| Formula | System | Theory | Remark | Result |
|---|---|---|---|---|
| EtCOOH adsorbed on bare monoclinic WO3(001) | coverage 0.92 per nm², intact | r2SCAN+rVV10 | - | length of the shortest adsorbate-to-surface O-W bond 2.18 Å; shortest O-H···O hydrogen bond length, from the adsorbate's H to the acceptor 1.74 Å; largest Δd(C-O) on adsorption -0.049 Å; largest Δd(O-H) on adsorption 0.025 Å; largest adsorption-induced change in C-C bond length 0.019 Å |
| EtCOOH adsorbed on W(110), with half a layer of O in threefold hollows (2×1) | not dissociated, surface concentration 0.88E14 cm-2 | r2SCAN+rVV10 | - | length of the shortest adsorbate-to-surface O-W bond 2.19 Å; shortest O-H···O hydrogen bond length, from the adsorbate's H to the acceptor 1.54 Å; largest Δd(C-O) on adsorption -0.066 Å; largest Δd(O-H) on adsorption 0.057 Å; largest adsorption-induced change in C-C bond length 0.021 Å |
| H2O adsorbed on clean tetragonal W2N(001) (β-Mo2N type) | not dissociated, surface concentration 0.68E14 cm-2 | r2SCAN+rVV10 | the surface is metastable, as it has a lower form | length of the shortest adsorbate-to-surface O-W bond 2.24 Å; largest Δd(O-H) on adsorption 0.010 Å |